{"compound": "In2Al3P5", "space_group": "C2", "system": "Ge substituting for In, 1 in 6", "method": "r²SCAN+D3(BJ)", "M_tot per cell [μ_B]": 1, "largest atomic spin magnetic moment [μ_B]": 0.142}
{"compound": "Ba2BiTaO6", "space_group": "R-3", "system": "C substituting for O, 1 in 18", "method": "PBEsol", "M_tot per cell [μ_B]": 2, "largest atomic spin magnetic moment [μ_B]": 1.181}